Relaxed structures from a DFT study of Al on Hf's site near the interface of amorphous HfO2 on amorphous SiO2

They can include metastable forms and reference structures, such as a clean host or a free molecule. Learned potentials proposed many of the starting structures, and made any amorphous part.

A periodic cell (AlHf79O300Si70, net moment 1 μB), relaxed in HSE06:
450
Lattice="11 11 0 -11 11 0 0 0 24.3671" pbc="T T T"
O -4.036 14.629 0.126
O 6.943 14.612 0.098
Hf -3.022 7.299 0.173
Hf -7.657 10.784 0.185
Si 7.957 13.345 0.211
Si -3.008 13.364 0.192
Hf -3.103 18.369 0.227
Al 3.488 11.369 0.255
O 0.848 8.755 0.54
O 1.188 14.3 0.522
O 1.221 3.287 0.559
O 0.86 19.799 0.671
Hf -6.681 7.606 0.859
Hf 4.27 7.651 0.97
O 1.867 11.317 1.019
O -3.911 12.216 0.953
O 7.004 12.213 0.962
O -1.727 2.781 1.093
Hf -0.424 4.614 1.138
O -1.691 13.814 1.057
Hf -0.415 15.638 1.134
O -4.782 8.039 1.223
O 6.154 8.066 1.337
Hf 0.027 10.493 1.325
O -9.283 11.338 1.294
O -2.01 8.606 1.401
O -2.063 19.693 1.427
O -2.295 5.759 1.477
Hf -3.667 10.048 1.479
O -2.332 16.842 1.514
Hf -0.094 21.514 1.492
Hf 7.309 10.114 1.579
O -7.513 9.31 1.818
O -6.938 11.913 1.821
O -1.876 11.076 1.939
O 4.048 11.919 1.867
O 3.246 9.021 2.041
O 9.035 11.143 2.033
Hf 2.26 13.143 2.043
Hf -8.648 13.173 2.039
O 0.646 5.865 2.259
O 0.673 16.863 2.268
O 3.471 6.538 2.426
O -6.788 14.364 2.518
O 3.463 17.721 2.454
O 4.178 14.395 2.577
O 0.24 12.337 2.702
Hf -5.284 12.928 2.698
Hf 5.657 12.969 2.763
O 0.144 1.328 2.931
O 0.269 9.161 2.941
O -5.135 10.783 2.913
O 5.802 10.77 2.946
Hf -1.7 12.835 3.038
O -3.56 13.985 2.978
O 7.376 14.029 2.99
O 0.182 20.144 3.026
Hf -1.766 1.895 3.135
O -1.16 4.103 3.227
Hf -3.06 4.979 3.243
Hf 1.722 7.657 3.164
O -1.143 15.12 3.192
Hf 1.626 18.633 3.189
O -3.408 9.15 3.314
Hf -3.062 15.942 3.26
O 1.532 3.449 3.377
Hf -1.582 8.331 3.383
O 7.555 9.169 3.397
Hf 3.698 10.403 3.448
O 1.506 14.42 3.413
Hf -1.667 19.291 3.434
Hf -7.251 10.463 3.453
O -4.975 5.537 3.65
Hf 4.06 5.061 3.71
Hf 4.055 16.136 3.692
O -4.974 16.486 3.664
O -8.407 12.04 3.876
O 2.547 11.981 3.864
Hf 0.429 5.008 4.29
O -2.597 6.699 4.324
O -2.778 11.588 4.313
Hf 0.422 15.976 4.311
O -0.035 7.127 4.367
O -8.232 8.768 4.409
O 8.148 11.614 4.381
O -2.633 17.677 4.356
O -0.06 18.09 4.381
O 2.718 8.722 4.545
O 2.239 5.958 4.575
O -5.6 12.678 4.627
O 2.222 16.976 4.568
O 5.399 12.672 4.686
Hf -4.316 10.109 4.827
Hf 6.623 10.136 4.894
Hf 1.142 1.961 4.956
Hf 1.188 12.967 5.006
O -0.931 13.297 5.095
O -0.988 2.299 5.162
O -6.313 10.174 5.181
O 4.626 10.161 5.189
O -1.651 9.121 5.303
O -7.112 14.852 5.335
O 3.923 14.898 5.327
O -1.654 20.081 5.336
O -3.307 4.448 5.448
O -4.835 8.19 5.442
O -3.299 15.427 5.448
O 6.14 8.186 5.476
O 4.513 6.263 5.583
O 4.511 17.303 5.565
Hf -4.414 6.252 5.698
O -10.694 11.163 5.685
O 0.335 11.162 5.671
Hf -4.42 17.239 5.71
O 1.283 3.86 5.79
O 1.315 14.875 5.813
O -0.781 5.3 5.985
Hf -1.759 11.317 6.033
O -0.778 16.284 5.999
Hf -6.869 8.381 6.113
Hf 4.114 8.35 6.141
Hf 9.216 11.334 6.072
Hf -1.137 7.298 6.168
Hf -1.135 18.285 6.21
Hf -6.529 13.174 6.331
Hf 4.485 13.224 6.376
Hf -1.858 3.615 6.57
Hf 2.757 5.134 6.579
O -8.558 12.631 6.597
O 2.465 12.646 6.612
Hf -1.848 14.592 6.557
Hf 2.781 16.151 6.584
O 7.321 10.647 6.713
O -3.667 10.654 6.66
O -2.904 6.805 7.057
O 0.476 8.024 7.129
O -2.579 12.819 7.109
O 8.401 12.836 7.146
O -2.911 17.797 7.068
O 0.486 19.033 7.129
Hf 0.844 10.059 7.218
Hf 0.839 21.076 7.229
O -8.209 9.707 7.331
O 2.788 9.696 7.369
O 3.163 18.021 7.429
O 3.168 6.996 7.452
O -6.082 11.538 7.518
O 4.913 11.562 7.538
O -5.062 13.863 7.577
O 5.952 13.89 7.618
O -1.165 10.325 7.745
O 9.827 10.329 7.764
O 3.443 3.672 7.933
O -5.906 8.732 7.875
O 5.087 8.737 7.905
O 3.454 14.682 7.936
O 0.029 3.049 8.002
O 1.27 5.497 8.028
O 0.035 14.044 7.988
O 1.282 16.502 8.029
O -5.139 5.775 8.067
O -5.134 16.764 8.066
Hf -4.196 11.965 8.202
Hf 6.797 11.98 8.24
O -2.16 15.256 8.443
Hf 1.849 2.238 8.483
O -2.159 4.267 8.46
Hf 1.85 13.236 8.509
O -10.087 11.455 8.689
O 0.917 11.453 8.672
Hf 1.689 7.405 8.79
Hf 1.694 18.41 8.785
Hf -3.179 6.034 8.938
Hf -6.952 10.328 8.929
Hf 4.048 10.323 8.947
Hf -3.185 17.025 8.947
Hf -0.156 4.626 9.242
Hf -5.859 14.99 9.22
Hf -0.155 15.625 9.226
O -1.191 6.482 9.293
Hf -6.071 7.363 9.323
Hf 4.923 7.355 9.338
Hf 5.142 15.009 9.251
O -1.187 17.482 9.27
O -7.648 12.261 9.484
O 3.349 12.266 9.503
O -7.789 8.477 9.648
O 0.441 8.934 9.581
O -4.879 10.433 9.568
O 6.118 10.441 9.588
O -2.547 12.11 9.617
O 8.452 12.12 9.649
O 0.443 19.933 9.578
O 3.205 8.466 9.669
Hf -0.879 10.793 9.716
Hf 10.117 10.8 9.733
O -4.047 7.591 9.805
O 6.952 7.583 9.814
O 3.831 5.763 9.916
O 3.834 16.774 9.918
O -5.008 13.191 10.03
O 5.984 13.202 10.061
O -4.09 4.62 10.179
O -4.091 15.603 10.168
O 1.406 3.529 10.272
O 1.406 14.531 10.266
O 1.099 6.267 10.496
O 1.099 17.27 10.492
O -1.918 9.268 10.645
O 9.08 9.266 10.645
Hf -3.008 13.884 10.568
Hf 7.988 13.897 10.595
O -1.145 3.682 10.885
Hf -0.571 7.676 10.905
O -1.145 14.689 10.87
Hf -0.571 18.674 10.893
Hf -3.928 9.347 10.981
Hf 7.072 9.346 10.989
O -6.986 14.62 10.985
O 4.005 14.63 11.009
O -0.148 0.899 11.142
O -0.151 11.917 11.114
O -7.09 10.571 11.247
O -5.859 8.329 11.284
O 5.142 8.329 11.29
O 3.905 10.572 11.257
Hf 2.618 5.05 11.426
Hf -6.794 12.654 11.373
Hf 4.2 12.657 11.392
Hf 2.613 16.066 11.435
Hf 0.295 2.612 11.892
O -2.002 6.65 11.924
Hf 0.287 13.618 11.89
O -2.002 17.647 11.912
Si -6.803 9.3 12.197
Si 4.195 9.298 12.204
O -3.651 10.88 12.152
O 7.348 10.88 12.163
O -8.609 12.89 12.341
O 2.378 12.88 12.349
O -3.131 13.418 12.429
O 7.854 13.421 12.451
O 0.373 7.912 12.588
O 0.371 18.926 12.572
O 5.435 12.548 12.903
O -5.556 12.558 12.884
O 1.028 4.345 12.974
O 3.507 5.893 12.974
O -3.725 8.211 12.987
O 7.282 8.216 12.984
O -8.053 8.704 13.025
O 2.947 8.699 13.033
Si -3.996 12.178 13.034
Si 6.997 12.172 13.05
O 1.035 15.355 12.967
O 3.498 16.919 12.979
Si -2.586 7.068 13.342
Si -2.584 18.067 13.332
O -5.774 9.74 13.404
O 5.226 9.737 13.409
O 0.336 1.911 13.772
Si -9.136 12.441 13.843
Si 1.841 12.425 13.846
O 0.321 12.92 13.77
O -8.995 10.873 14.004
O 1.95 10.853 14
Si 0.072 7.618 14.133
Si -4.826 8.672 14.147
Si 6.175 8.666 14.145
Si 0.075 18.637 14.119
O -3.277 5.877 14.178
O -3.276 16.876 14.165
O -1.363 4.158 14.26
Si 4.336 6.037 14.341
O -1.529 7.819 14.319
O -1.347 15.179 14.271
O -1.528 18.819 14.309
Si 0.233 4.565 14.42
O -5.637 7.316 14.411
O 5.372 7.302 14.384
Si -8.674 9.366 14.383
Si 2.316 9.357 14.388
Si 0.249 15.588 14.416
Si 4.317 17.059 14.355
O 0.42 6.145 14.648
O -3.566 11.912 14.566
O 7.431 11.903 14.581
O -5.925 15.61 14.588
O 5.052 15.63 14.595
O 0.44 17.168 14.634
O -8.21 13.197 14.905
O 2.78 13.154 14.914
O 0.987 19.674 14.941
O 0.996 8.64 14.96
Si -2.6 4.76 15.144
Si -2.591 15.777 15.145
O -3.949 9.385 15.302
O 7.04 9.374 15.312
O -7.602 9.332 15.59
O 3.395 9.354 15.589
O -3.803 3.834 15.748
O 3.479 6.302 15.706
Si -3.356 10.863 15.749
O -3.778 14.826 15.745
O 3.439 17.314 15.711
O 0.682 3.89 15.817
Si 7.609 10.856 15.772
O 0.708 14.921 15.812
Si -5.397 14.924 15.963
Si 5.581 14.945 15.969
O -1.822 10.947 16.28
O 9.131 10.931 16.338
O -6.083 13.488 16.3
O 4.916 13.5 16.293
O -1.856 5.423 16.41
Si -7.636 13.036 16.402
Si 3.373 13.029 16.407
O -1.868 16.482 16.403
O 0.237 1.473 16.893
O -7.946 11.547 16.913
O 0.271 12.493 16.851
O -4.224 11.293 17.03
O 6.701 11.291 17.026
O 3.09 11.548 16.957
Si 0.846 2.979 17.135
Si -7.676 9.979 17.068
Si 3.315 9.97 17.079
Si 0.87 13.996 17.121
Si 4.218 6.242 17.153
O -5.921 15.859 17.198
O 5.038 15.878 17.2
Si 4.147 17.244 17.173
O 2.45 2.945 17.388
O -5.769 7.416 17.429
O 5.344 7.383 17.37
O 2.47 13.958 17.382
Si -1.007 11.699 17.47
Si 9.935 11.718 17.511
O 4.688 9.825 17.845
O -6.291 9.896 17.813
Si -2.114 5.767 17.955
O -8.688 9.116 17.985
O 2.282 9.103 17.969
Si -2.063 16.763 17.97
O -3.462 6.579 18.075
Si -4.856 10.41 18.201
Si 6.105 10.41 18.218
O -3.355 17.633 18.201
O 3.111 6.53 18.291
O -1.855 12.837 18.288
O 9.073 12.89 18.258
O 3.027 17.516 18.312
O 0.106 3.522 18.48
O -0.895 6.653 18.494
Si -4.605 7.558 18.54
Si 6.436 7.577 18.545
O -4.014 9.066 18.526
O 6.995 9.097 18.538
O 0.131 14.523 18.471
O -0.793 17.569 18.533
O -0.601 10.603 18.588
O 10.302 10.677 18.695
O -2.319 15.38 18.75
O -2.327 4.423 18.814
Si 2.553 7.885 19.014
Si 2.558 18.905 19.044
Si -1.366 3.172 19.09
Si -1.336 14.159 19.081
O -4.994 11.321 19.5
O 5.945 11.32 19.515
O 1.197 7.51 19.731
O 1.193 18.629 19.803
Si -0.363 7.244 19.889
Si -0.355 18.27 19.912
O -5.104 7.134 20.022
O 5.86 7.152 19.997
Si -1.064 10.249 20.104
O -7.365 8.386 20.169
O 3.58 8.381 20.175
Si 9.811 10.238 20.176
O -1.175 19.63 20.229
O -1.08 8.646 20.268
O -2.543 10.814 20.402
O 8.329 10.765 20.534
O -1.39 2.914 20.702
Si -3.943 11.544 20.681
O -1.372 13.993 20.707
Si 6.932 11.538 20.752
O -3.805 13.135 20.821
O 7.147 13.12 20.862
Si 4.682 7.562 21.025
O -0.612 6.14 21.054
Si -6.277 7.568 21.05
O -0.056 10.979 21.131
O -0.603 17.235 21.137
O 10.813 10.89 21.269
O 3.946 6.221 21.578
Si -2.691 2.878 21.675
Si -2.687 13.929 21.659
O 3.942 17.291 21.655
O -4.604 10.957 22.015
O -3.248 4.336 22.081
O 6.172 11.022 22.069
O -3.312 15.363 22.082
O -5.579 8.493 22.205
O 5.364 8.479 22.182
O 0.934 1.877 22.614
Si -0.457 6.522 22.627
O 0.864 7.481 22.614
Si 0.566 11.257 22.592
O 1.196 12.778 22.596
O 2.501 4.108 22.684
Si -10.627 11.345 22.7
O 2.52 15.181 22.698
O 5.127 15.21 22.669
Si -0.487 17.669 22.694
O 0.846 18.639 22.689
Si 3.761 5.145 22.764
O 1.759 10.101 22.786
O -5.919 15.213 22.794
Si 3.827 16.171 22.831
Si -4.841 9.716 22.98
Si 5.843 9.784 23.022
O -9.304 10.325 22.995
O -2.465 13.097 23.047
O -1.744 7.33 23.089
O 8.517 13.046 23.07
Si -4.401 4.591 23.203
O -1.792 18.466 23.157
Si -4.42 15.611 23.25
Si 1.934 2.81 23.49
Si 1.558 8.623 23.494
Si 2.011 13.861 23.49
Si 1.548 19.733 23.603
O -0.301 5.282 23.668
O -4.367 6.102 23.686
O 3.125 8.109 23.694
O -0.322 16.424 23.719
O -4.413 17.122 23.747
O -7.845 8.627 23.812
O -3.499 9.306 23.787
O -0.442 11.043 23.81
O 7.167 9.438 23.915
O 10.444 11.054 23.956
O 4.668 10.227 24.064
O -7.898 12.84 24.064
O 3.66 6.009 24.162
O -5.742 10.277 24.213
O 3.262 13.069 24.161
O 3.833 16.944 24.236

A periodic cell (AlHf79O300Si70, charge -1), relaxed in HSE06:
450
Lattice="11 11 0 -11 11 0 0 0 24.3671" pbc="T T T"
O -3.996 14.651 0.013
Si -3.016 13.357 0.144
O 6.969 14.645 0.082
Hf -3.039 7.332 0.162
Al 3.453 11.399 0.232
Si 8 13.394 0.203
Hf -3.13 18.399 0.151
Hf -7.756 10.751 0.251
O 0.773 8.854 0.526
O 1.155 14.356 0.538
O 0.815 19.643 0.49
O 1.168 3.312 0.564
Hf 4.217 7.492 0.921
Hf -6.708 7.601 0.885
O -3.944 12.226 0.916
O 7.076 12.255 0.973
O -1.713 13.824 1.032
O -1.694 2.843 1.087
Hf -0.4 4.708 1.14
O 1.874 11.347 1.093
Hf -0.465 15.673 1.116
O -4.82 8.039 1.235
O 6.135 7.998 1.22
Hf -0.202 21.244 1.227
Hf 0.021 10.546 1.34
O -9.485 11.277 1.314
O -2.057 8.615 1.429
O -2.002 19.755 1.37
O -2.313 5.776 1.454
Hf -3.667 10.068 1.507
O -2.371 16.883 1.472
Hf 7.36 10.177 1.552
O -7.632 9.268 1.851
O -1.9 11.11 1.948
O -7.057 11.847 1.873
O 4.063 11.953 1.86
O 9.162 11.192 1.999
Hf 2.279 13.187 2.046
O 3.239 8.989 2.149
Hf -8.75 13.162 2.071
O 0.601 5.963 2.3
O 0.623 16.884 2.278
O -6.759 14.286 2.447
O 3.354 6.523 2.477
O 3.439 17.703 2.476
O 4.19 14.413 2.571
O 0.222 12.392 2.749
Hf -5.311 12.894 2.679
Hf 5.682 12.989 2.754
O -5.187 10.762 2.895
O 5.846 10.811 2.921
O -3.605 13.975 2.934
O 0.191 20.075 2.933
O 0.292 1.774 3.039
O 0.242 9.208 2.962
Hf -1.725 12.878 3.039
O 7.425 14.037 2.999
Hf -1.699 1.952 3.114
O -1.137 4.168 3.249
Hf -3.054 5.001 3.223
Hf 1.758 7.747 3.229
O -1.204 15.147 3.168
Hf -3.168 15.951 3.175
Hf 1.629 18.608 3.221
O 7.572 9.168 3.324
O 1.88 3.742 3.351
Hf -1.583 8.364 3.405
O -3.412 9.197 3.352
Hf 3.713 10.441 3.418
O 1.507 14.469 3.409
Hf -1.668 19.256 3.409
Hf -7.326 10.456 3.49
Hf 3.861 4.923 3.621
O -4.981 5.535 3.629
O -5.084 16.427 3.624
Hf 4.046 16.131 3.704
O 2.56 12.03 3.863
O -8.433 12.056 3.936
Hf 0.438 5.097 4.303
O -2.632 6.722 4.312
O -2.807 11.626 4.323
O 8.206 11.613 4.336
Hf 0.368 15.978 4.307
O -2.697 17.656 4.279
O -0.066 7.18 4.422
O -0.091 18.088 4.411
O -8.274 8.766 4.461
O -5.595 12.66 4.636
O 2.191 16.975 4.585
O 2.209 6.053 4.68
O 2.653 8.822 4.654
O 5.409 12.713 4.673
Hf -4.357 10.165 4.833
Hf 6.658 10.128 4.853
Hf 1.129 2.013 5.01
Hf 1.165 12.992 4.977
O -0.966 13.344 5.093
O -1.013 2.327 5.204
O -6.357 10.19 5.199
O 4.667 10.178 5.151
O -1.66 9.144 5.333
O 3.889 14.9 5.33
O -1.688 20.056 5.301
O -3.323 4.474 5.445
O -4.855 8.231 5.438
O 6.153 8.205 5.438
O -7.078 14.9 5.383
O -3.366 15.415 5.397
O 4.49 6.329 5.632
O 0.307 11.197 5.635
Hf -4.482 17.239 5.606
O 4.515 17.311 5.558
Hf -4.407 6.293 5.651
O -10.703 11.205 5.685
O 1.276 3.896 5.776
O 1.276 14.885 5.814
O -0.791 5.339 6.01
Hf -1.777 11.335 6.035
O -0.827 16.286 5.999
Hf -6.878 8.386 6.128
Hf 4.122 8.389 6.149
Hf 9.198 11.394 6.074
Hf -1.138 7.341 6.211
Hf -1.173 18.289 6.227
Hf -6.52 13.191 6.338
Hf 4.467 13.224 6.36
Hf -1.934 14.618 6.519
Hf -1.879 3.66 6.565
Hf 2.782 5.194 6.599
O 2.443 12.65 6.602
O -8.541 12.657 6.63
Hf 2.745 16.155 6.579
O -3.682 10.667 6.671
O 7.312 10.688 6.679
O -2.972 17.756 7.028
O -2.931 6.819 7.057
O -2.591 12.827 7.121
O 0.455 19.051 7.129
O 0.483 8.066 7.159
Hf 0.87 10.098 7.162
O 8.376 12.876 7.156
Hf 0.824 21.093 7.22
O -8.227 9.712 7.352
O 2.801 9.724 7.383
O 3.14 18.026 7.416
O 3.203 7.028 7.529
O -6.092 11.55 7.536
O 4.9 11.577 7.535
O -5.064 13.869 7.605
O 5.925 13.908 7.606
O -1.141 10.342 7.736
O 9.813 10.345 7.749
O -5.92 8.735 7.891
O 5.096 8.771 7.91
O 3.431 14.69 7.938
O 0.047 3.073 8.012
O 3.433 3.699 7.971
O 1.267 5.542 8.033
O 0.04 14.035 8.02
O 1.255 16.516 8.016
O -5.166 5.786 8.11
O -5.187 16.747 8.138
Hf -4.202 11.972 8.219
Hf 6.778 12.002 8.233
O -2.172 15.261 8.428
Hf 1.86 2.258 8.508
O -2.161 4.282 8.472
Hf 1.846 13.243 8.502
O 0.939 11.441 8.658
O -10.095 11.466 8.683
Hf 1.681 7.441 8.819
Hf 1.681 18.424 8.775
Hf -3.197 6.043 8.938
Hf -6.965 10.34 8.942
Hf -3.216 17.018 8.928
Hf 4.042 10.34 8.96
Hf -0.15 4.653 9.241
Hf 5.13 15.023 9.243
Hf -0.174 15.627 9.213
O -1.207 17.501 9.226
O -1.206 6.506 9.292
Hf -6.079 7.373 9.344
Hf 4.9 7.362 9.322
Hf -5.876 15.002 9.254
O -7.653 12.27 9.515
O 3.35 12.281 9.514
O 0.429 8.951 9.632
O -4.89 10.435 9.579
O 6.116 10.467 9.587
O -2.555 12.102 9.628
O 8.448 12.128 9.641
O 0.431 19.944 9.578
O -7.802 8.484 9.657
O 3.194 8.503 9.69
Hf -0.855 10.783 9.708
Hf 10.112 10.81 9.725
O -4.052 7.597 9.823
O 6.94 7.596 9.788
O 3.804 16.791 9.922
O 3.815 5.788 9.975
O 5.984 13.216 10.05
O -5.02 13.189 10.065
O -4.095 4.626 10.185
O -4.081 15.593 10.183
O 1.408 3.555 10.285
O 1.404 14.552 10.282
O 1.081 6.284 10.514
O 1.077 17.276 10.473
O -1.93 9.279 10.649
O 9.076 9.273 10.638
Hf -3.009 13.876 10.583
Hf 7.992 13.908 10.581
O -1.146 3.703 10.885
Hf -0.587 7.682 10.922
O -1.15 14.694 10.872
Hf -0.591 18.666 10.87
Hf 7.065 9.348 10.968
Hf -3.933 9.358 10.988
O -6.991 14.631 11.03
O 4.002 14.649 11.012
O -0.156 0.916 11.133
O -0.141 11.934 11.095
O -5.866 8.333 11.301
O 5.138 8.342 11.281
O -7.086 10.582 11.264
O 3.907 10.589 11.276
Hf -6.782 12.663 11.4
Hf 4.199 12.676 11.391
Hf 2.599 16.079 11.426
Hf 2.614 5.068 11.463
Hf 0.289 2.628 11.885
Hf 0.29 13.63 11.889
O -2.033 17.62 11.854
O -2.005 6.654 11.953
Si -6.814 9.304 12.209
Si 4.194 9.303 12.205
O -3.666 10.877 12.179
O 7.346 10.868 12.166
O -8.618 12.89 12.347
O 2.381 12.895 12.358
O -3.117 13.41 12.449
O 7.865 13.413 12.436
O 0.36 7.952 12.601
O 0.351 18.846 12.566
O 7.269 8.187 12.948
O -5.548 12.566 12.922
O 5.442 12.56 12.894
O 1.032 4.361 12.97
O 3.489 5.893 13.038
O -3.736 8.217 13.002
O -8.086 8.708 13.003
O 2.951 8.694 13.036
Si 7 12.171 13.037
O 0.998 15.364 12.992
O 3.49 16.915 12.985
Si -3.988 12.178 13.063
Si -2.615 18.015 13.279
Si -2.589 7.086 13.366
O -5.798 9.737 13.429
O 5.227 9.727 13.416
O 0.322 1.939 13.77
Si -9.161 12.438 13.838
Si 1.843 12.415 13.846
O 0.327 12.922 13.774
O 1.935 10.84 13.978
O -9.066 10.865 13.982
Si 0.065 7.642 14.143
Si 6.188 8.65 14.126
O -3.314 16.809 14.085
Si 0.045 18.592 14.116
O -3.267 5.897 14.213
Si -4.836 8.677 14.162
O -1.35 4.17 14.256
O -1.534 7.846 14.34
O -1.562 18.746 14.275
Si 0.243 4.583 14.413
Si 4.343 6.033 14.39
O -5.646 7.319 14.428
O 5.391 7.289 14.396
Si -8.728 9.361 14.356
Si 2.317 9.354 14.389
O -1.355 15.182 14.39
Si 4.318 17.053 14.355
Si 0.246 15.575 14.46
O 0.416 6.164 14.637
O -3.535 11.904 14.59
O 7.413 11.909 14.575
O -5.946 15.59 14.631
O 5.077 15.633 14.582
O 0.435 17.154 14.7
O 2.807 13.093 14.926
O -8.219 13.155 14.911
O 0.933 19.668 14.913
O 1.002 8.643 14.98
Si -2.576 4.769 15.153
Si -2.647 15.798 15.17
O -3.947 9.386 15.314
O 7.08 9.357 15.271
O -7.65 9.325 15.552
O 3.396 9.356 15.59
O -3.773 3.835 15.745
Si 7.627 10.84 15.739
O 3.438 17.282 15.714
O 0.717 3.922 15.806
O 3.544 6.323 15.785
Si -3.291 10.841 15.757
O -3.795 14.798 15.758
O 0.747 14.888 15.834
Si 5.612 14.939 15.948
Si -5.412 14.873 15.989
O -1.733 10.886 16.236
O 4.978 13.478 16.249
O 9.159 10.944 16.268
O -6.084 13.423 16.296
O -1.818 5.407 16.424
Si -7.644 12.997 16.408
Si 3.448 12.992 16.401
O -2.083 16.647 16.422
O 0.248 1.499 16.833
O 0.371 12.423 16.832
O -7.982 11.52 16.936
Si -7.658 9.955 17.034
O 6.737 11.221 17.021
O 3.231 11.525 17.006
Si 0.863 2.995 17.113
Si 3.375 9.936 17.095
O -4.081 11.274 17.087
Si 0.95 13.936 17.117
Si 4.312 6.214 17.218
O -5.937 15.769 17.248
O 5.051 15.847 17.188
Si 4.141 17.2 17.177
O 2.461 2.936 17.383
O 5.546 7.242 17.412
Si -0.925 11.637 17.436
Si 9.964 11.717 17.447
O 2.55 13.927 17.369
O -5.805 7.391 17.462
O -6.213 9.906 17.652
O 4.764 9.686 17.817
Si -2.13 5.735 17.965
O -3.508 6.505 18.03
O -8.622 9.072 17.976
O 2.329 9.116 18.009
Si -2.054 16.752 18.024
Si 6.156 10.331 18.214
Si -4.809 10.37 18.184
O -1.782 12.785 18.218
O 9.108 12.861 18.242
O 3.02 17.447 18.318
O 3.241 6.578 18.363
O 0.115 3.523 18.459
O -0.954 6.642 18.545
Si -4.611 7.506 18.544
O -4.007 9.005 18.524
O 0.233 14.434 18.483
O -0.716 17.525 18.479
O 7.059 9.044 18.589
O -0.543 10.574 18.595
O 10.357 10.642 18.586
O -3.263 17.567 18.63
Si 6.491 7.527 18.695
O -2.215 15.294 18.671
O -2.336 4.381 18.807
Si -1.251 14.079 19.042
Si 2.589 18.858 19.034
Si -1.348 3.149 19.076
Si 2.588 7.899 19.064
O -5.008 11.234 19.51
O 5.983 11.281 19.482
O 1.199 7.45 19.654
O 1.221 18.605 19.789
Si -0.35 7.237 19.908
Si -0.332 18.249 19.868
O -5.075 7.085 20.039
O 5.771 7.199 20.097
O -7.324 8.355 20.14
Si -1.029 10.248 20.114
Si 9.882 10.235 20.081
O -1.128 19.63 20.156
O 3.512 8.411 20.298
O -1.039 8.65 20.285
O -2.53 10.78 20.372
O 8.418 10.795 20.454
O -1.355 2.909 20.69
Si -3.932 11.508 20.662
Si 7 11.525 20.695
O -3.755 13.096 20.747
O -1.293 13.877 20.659
O 7.193 13.112 20.814
O -0.565 6.182 21.116
Si -6.245 7.561 21.055
O -0.648 17.232 21.093
O -0.066 21.909 21.118
Si 4.618 7.595 21.161
O -0.046 10.986 21.162
Si -2.616 13.849 21.601
Si -2.668 2.881 21.65
O 3.959 17.31 21.687
O 3.901 6.282 21.772
O -3.245 4.335 22.04
O -4.581 10.983 22.026
O 6.281 11.008 22.02
O -3.165 15.314 21.972
O -5.561 8.521 22.178
O 5.341 8.534 22.273
O 0.917 18.569 22.534
O 0.969 1.865 22.609
O 0.869 7.694 22.582
Si -10.584 11.328 22.59
Si 0.567 11.339 22.616
O 1.151 12.879 22.581
O -5.783 15.193 22.55
Si -0.483 17.682 22.646
Si -0.396 6.675 22.66
O 2.517 15.229 22.714
O 5.137 15.21 22.664
O 2.602 4.078 22.771
Si 3.846 16.179 22.85
Si 3.9 5.092 22.888
O -9.283 10.289 22.94
O 1.822 10.274 22.878
Si -4.887 9.756 22.991
Si 5.868 9.856 23.044
O -2.457 13.036 23.01
O -1.737 7.411 23.106
O 8.546 13.079 23.061
Si -4.317 15.598 23.085
O -1.71 18.568 23.149
Si -4.384 4.606 23.173
Si 1.932 2.815 23.53
Si 1.629 8.747 23.549
Si 1.971 13.926 23.506
O -4.226 17.127 23.505
Si 1.589 19.662 23.466
O -4.344 6.124 23.628
O -0.201 5.452 23.719
O -0.339 16.447 23.691
O -7.832 8.585 23.793
O -3.56 9.345 23.828
O 10.395 10.961 23.752
O -0.441 11.15 23.838
O 3.105 8.237 23.857
O 7.209 9.501 23.926
O 4.766 10.444 24.053
O -5.853 10.308 24.169
O -7.974 12.806 24.178
O 3.202 13.118 24.194
O 3.874 16.925 24.27
O 4.048 5.716 24.356
